- Cu (Fm-3m, no. 225), Na solute: RPBE on r2SCAN geometries (remark: the same calculation in r2SCAN missed its lab check on differences between solutes) activation energy for vacancy-mediated diffusion at equilibrium, referenced to the most stable site 1.31 eV
- Zr (P63/mmc), dissolved Ti: RPBE on r2SCAN geometries (remark: the same calculation in r2SCAN missed its lab check on differences between solutes) activation energy for vacancy-mediated diffusion at equilibrium, referenced to the most stable site 2.88 eV
- Ti (P63/mmc, no. 194), Al solute: RPBE on r2SCAN geometries (remark: the same calculation in r2SCAN missed its lab check on differences between solutes) activation energy for vacancy-mediated diffusion at equilibrium, referenced to the most stable site 2.93 eV
- Ta (Im-3m, no. 229), Cu solute: PBEsol on r2SCAN geometries (remark: the same calculation in r2SCAN missed its lab check on differences between solutes) activation energy for vacancy-mediated diffusion at equilibrium, referenced to the most stable site 3.92 eV
- W (Im-3m, no. 229), Li solute: optB86b-vdW on r2SCAN geometries (remark: the same calculation in r2SCAN missed its lab check on differences between solutes) activation energy for vacancy-mediated diffusion at equilibrium, referenced to the most stable site 5.03 eV